VReS3Se (space group #156), lattice parameters set to WReS3Se values by rev-vdW-DF2 => magnetic moment per atom 0.15 μB per atom